Calculated properties

[r2SCAN meta-GGA] BaCaBi4O8 in R3m: mean Bader basin volume (Ba) = 28.3 Å³, mean Bader basin volume (Ca) = 12.2 Å³, mean Bader basin volume (Bi) = 20.3 Å³, mean Bader basin volume (O) = 16.9 Å³